DFT results

[DFT-LDA] WRuN in R3m: electronic density of states near the Fermi level (within about 0.2 eV) = 0.463 states/eV per atom, mean Fermi speed = 3.603 10⁵ m/s